Computed values

r²SCAN+rVV10 run on orthorhombic Sr3PdAs2 (space group Pnma, orthorhombic) finished: energy of formation = -1.19 eV/atom
r²SCAN+U+rVV10 run on AgPb2MnCl8 (space group P2/m) finished: sizes of spin moments (with spin-orbit coupling, Ag) = 0.14 μB, sizes of spin moments (with spin-orbit coupling, Mn) = 4.37 μB